DFT results

## Ga2Cu [Fm-3m], (110) surface, 10.2 Å film
PBEsol results
electron work function: 4.52 eV

## monoclinic K2PtS2 [C2/m], Cu dopant on a Pt site, on 1 of 7 sublattice sites
LDA results
a: 7.749 Å
lattice constant b: 9.151 Å
unit-cell edge length c: 3.569 Å
⟨d⟩ from the doped site to its 4 NNs: 2.299 Å
change in average atomic volume: -0.367 %

## InGaSSe, Cd dopant on an In site in a sheet, on 1 of 9 sublattice sites
MACE-MPA-0 (machine-learned potential) results
ΔE_sub: 0.41 eV

## tetragonal AlBP2 [P-4m2]
SevenNet-l3i5 (machine-learned potential) results
volume per atom: 14.9 Å³/atom